Calculated properties

HSE predicts that TaNbPt2 in C2/m (+2.4% biaxial strain in the (001) plane) has a theoretical bandgap of 0.00 eV.

MS-B86bl predicts that hexagonal Ga2S3 in P6_1, no. 169 ((11-20) plane strained biaxially by +1%) has a theoretical bandgap of 2.27 eV. Measurements on unstrained Ga2S3 (α) find an optical gap of 3.42 eV (77 K).

MS1 predicts that In3Al2P4Sb in Imm2 (+1.6% uniaxial strain along [100]) has a theoretical bandgap of 0.96 eV.

GGA-PBEsol gives Pb4SeS3 in Pm-3m, no. 221 (remark: doubtful: the gap is so narrow that the bands may be crossed or inverted) a theoretical bandgap of 0.13 eV.